r2SCAN meta-GGA predicts that Cd on Ti's site in Ti5Si3 (P63/mcm) (the lowest of the inequivalent sites) (remark: not checked against measurements) has a dissolution energy of Cd with elemental bulk Cd and Ti as reference states of 2.01 eV. HSE06 hybrid DFT predicts that Al on C's site next to N on C's site in C (Fd-3m) (charge +1, spin 1/2, about Cs symmetry, nucleus: C with 4 C at 1.49 to 1.56 Å, 1.49 Å from the atom with the most spin, mean of 2 alike) (remark: probably depends on the cell's size) has an isotropic HFCC for ¹³C of -6.49 MHz, a ¹³C anisotropic hyperfine parameter b (A∥ = a + 2b) of 2.05 MHz, a spin density integrated over the atom's Voronoi cell of 0.008 electrons, a s-projected spin magnetization within the atom's PAW sphere of -0.001 electrons and a spin-up minus spin-down p occupation in the atom's PAW sphere of 0.004 electrons. HSE06 hybrid DFT gives a C-vacancy complex in diamond-cubic germanium (charge state -2, total spin S = 1, near-Cs symmetry, experimental lattice constants) an integrated spin density summed over all C sites of 0.62 electrons and an integrated spin density summed over all Ge sites of 1.38 electrons. ωB97X-D3(BJ) predicts that the gas-phase protolysis Ti(N(CH3)2)2Cl2 + CH3OH → Ti(N(CH3)2)2(CH3O)Cl + HCl has a length of the reacting Ti–Cl bond in the first reactant of 2.23 Å, a Ti–Cl Mayer bond order in the first reactant (reacting bond) of 1.03, a Hirshfeld atomic charge on titanium in reactant 1 of 0.45 e, a H–O bond length (reacting bond, second reactant) of 0.96 Å and a Mayer bond order (MBO) of the reactive H–O bond in the second reactant of 0.98.